Within r²SCAN, a neutral H interstitial in Sc8C3Se4O (space group #166) (32-atom cell, from the pure elements) is found to have a formation enthalpy of 0.39 eV.